DFT results

orthorhombic LaAgPt₂Zn₂ (space group No. 66) | PET-OMAD-S (machine-learned potential) | volume: 18.1 Å³/atom